Computed values

Zr5CuPb3 [P63/mcm], +0.5% biaxial strain in the (0001) plane by DFT-PBE → cell volume per atom 22 A^3/atom
ordered Ge₀.₇₅Sn₀.₂₅O₂ [#12] by DFT-r2SCAN → cell volume per atom 10 A^3/atom
TiMoSe₂Te₂ [#187] by PBE+D3(BJ) → cell volume per atom 22 A^3/atom
RuPt₂NiSi₄ [#6] by DFT-r2SCAN → cell volume per atom 14 A^3/atom